Ag at the Σ11 (113) symmetric tilt grain boundary about [1-10] in bcc Mo, substituting on the most open Mo site, one solute atom per 0.99 nm²
functional: DFT-r2SCAN
remark: this method missed its lab check
segregation energy ΔE_seg from a bulk Mo substitutional site (negative if bound): -1.43 eV

Fe at the Mo/TiN coincidence phase boundary, (110) plane of Mo against the Ti-terminated (111) plane of TiN, substituting on the most open Mo site, one solute atom per 0.98 nm², matched at 14:13 surface cells, rotated by 0.8°, TiN strained by 0.2% and -2.7%
functional: DFT-r2SCAN
remark: not checked against measurements; an idealized interface, with no sites tried inside the TiN
segregation energy ΔE_seg from a bulk Mo substitutional site (negative if bound): -0.01 eV